| crystal | space group | case | theory | theoretical VBM–CBM gap [eV] |
|---|---|---|---|---|
| ordered Cd0.75Zn0.25S | R-3m | at p = 12 GPa | HSE06 hybrid DFT | 1.08 |
| Ca6TaSO7 | F-43m | - | HSE06 hybrid DFT | 0.00 |